* TiCl4–graphene adsorption complex (freestanding sheet), intact molecule, surface coverage 0.77 nm^-2: RPBE-D3//r²SCAN+rVV10 (remark: not checked against measurements) E_ads (negative for stable adsorption) -0.41 eV
* pristine Pt(111), MoO2Cl2 adsorbed on a full inhibitor layer of butanethiol (bound by BuSH → C4H9S* + ½ H2; 5.4 per nm²), supercell area 1.67 nm², p_gas = 10 Pa: transition-state theory on rev-vdW-DF2//r²SCAN+rVV10 (remark: not checked against measurements; with estimated vibrations) lg θ_eq for molecular adsorption at 400 °C, with no reactions considered -9.6
* gaseous Cu(acac)2, name: bis(acetylacetonato)copper: binary-encounter-Bethe (BEB) theory on Hartree-Fock orbitals with an ωB97M-V threshold (remark: not checked against measurements; Hartree-Fock's electronic state may differ from DFT's) maximum total ionisation cross section by electron impact 29.4 Å², incident electron energy at maximum ionization cross section 86 eV
* zinc blende AlN co-doped with 8.33% Ca and 4.17% Ta on the cation sites, unstressed, disorder represented by a single Al42Ca4Ta2N48 quasirandom cell: LDA (remark: not checked against measurements) a 4.428 Å
* gaseous AuMe3⁺, doublet, cation of: trimethylgold: ωB97X-D3(BJ) distance from the Au centre to the nearest ligand C atom 2.034 Å, maximum centre-to-ligand Au–C distance 2.141 Å, smallest ∠(C–Au–C) 93 degrees, ∠(C–Au–C)_max 162 degrees
* TiO2 (rutile), (101) film at +2% biaxial strain, space group P1, the ideal rutile cell's axes: PBEsol on r²SCAN+rVV10 geometries (remark: not checked against measurements; its symmetry isn't settled) ⟨Z*_aa⟩ of Ti 5.84 e, avg. Ti Born effective charge (BEC, bb component) 5.91 e, average c-axis Born charge of titanium 7.57 e, ⟨Z*_aa⟩ of O -2.92 e, avg. O Born effective charge (BEC, bb component) -2.96 e, average c-axis Born charge of oxygen -3.79 e
* amorphous In-Ga-Zn oxide (In:Ga:Zn = 1:1:4), O atom (bonded to 1 Ga and 2 Zn; 4.00 Å from the defect) at an O vacancy (charge +2; the missing O was bonded to 4 Zn; nearest metals Zn at 2.0 Å, Zn at 2.1 Å, Zn at 2.2 Å, Zn at 2.8 Å and Zn at 3.3 Å): HSE06 on r²SCAN geometries (remark: such values missed their lab check; a learned potential made the glass) C_Q (e²qQ/h) of ¹⁷O 4.15 MHz
* bare Ru(0001) surface, surface Ru atom (bonded to 9 Ru, and to N of the adsorbate; 0.1 Å above the adsorbate-free surface's top heavy atom; one of 2 alike) beside intact adsorbed Sn(NMe2)4, at a coverage of 0.99/nm²: r²SCAN ΔSCF on r²SCAN+rVV10 geometries (remark: its lab check passed, but had no case like this; partly dissociated, with a bond stretched by over 18%; at best metastable, as a reacted form is lower) Ru 3d5/2 core-level binding energy (CLBE, Fermi-level reference, aligned to one measured peak) 279.85 eV, ΔBE(Ru 3d5/2) vs. the substrate peak -0.14 eV, Ru 3d5/2 BE shift from the substrate line (initial-state part only) -0.11 eV, screening component of the substrate-referenced ruthenium 3d5/2 binding-energy shift -0.03 eV
* the transition state for diffusion of B into the Si-terminated CoSi2(111) surface, 2.0 B atoms/nm², between its most stable site up to 2.58 Å deep and that 2.58 to 5.16 Å deep: rev-vdW-DF2 lower of the two B vibrational frequencies perpendicular to the path (host atoms fixed) 325 cm-1, frozen-host vibration frequency of the boron atom for the harder of its two modes transverse to the path 495 cm-1
* decomposition of adsorbed CHOH to adsorbed CH and adsorbed OH on Ni/Si-terminated NiSi(111): harmonic transition-state theory on r²SCAN+rVV10//rev-vdW-DF2 (remark: the same calculation in rev-vdW-DF2 missed its lab check on barriers) log10 of the forward rate constant in s⁻¹ at 200 °C 12.4, log10 of the forward rate constant in s⁻¹ at 300 °C 12.6, log10 of the forward rate constant in s⁻¹ at 400 °C 12.7, log10 of the reverse rate constant in s⁻¹ at 300 °C, per site at unit coverages -4.6
* GaN (gallium nitride), H–Mg defect pair (H_{i}–Mg_{Ga}), charge 0, atom: Mg with 4 N at 2.02 to 2.16 Å, part of the defect: r2SCAN ground-state Bader charge of Mg 1.63 e
* dissociative attachment process e + HfCl3(NiPr2) → Cl⁻ + HfCl2(NiPr2) in the gas phase: ωB97M-V//ωB97X-D3(BJ) (remark: not checked against measurements) 0 K thermochemical limit for the reaction 1.83 eV